First-principles data

| crystal | symmetry | system | theory | remark | formation energy from the elements [eV per atom] | experiment |
|---|---|---|---|---|---|---|
| La4BiSbO4 | P4/mmm | 1 + 1 superlattice | MS2 | doubtful: it includes the strain energy of another functional's geometry | -2.84 | - |
| HfMoN2 | P-6m2 | - | PET-MAD-S 1.6 (machine-learned potential) | - | -1.05 | - |
| GaS | - | sheet | LDA | doubtful: it includes the strain energy of another functional's geometry | -0.70 | - |
| NiB | Cmcm | - | PBE | doubtful: it includes the strain energy of another functional's geometry | -0.23 | formation enthalpy = -46.4 kJ/mol (orthorhombic, 298 K) |
| BaSrZr₂O₆ | No. 51 | (2,2) superlattice | MACE-MPA-0 (machine-learned potential) | - | -3.37 | - |
| ZrSnSe₂S₂ | No. 8 | (1,1) superlattice | r²SCAN+rVV10 | doubtful: it includes the strain energy of another functional's geometry | -1.06 | - |
| AlBNP | No. 187 | - | LDA | doubtful: it includes the strain energy of another functional's geometry | -0.58 | - |
| NbW₂ | No. 69 | - | vdW-DF-C09 | - | -0.06 | - |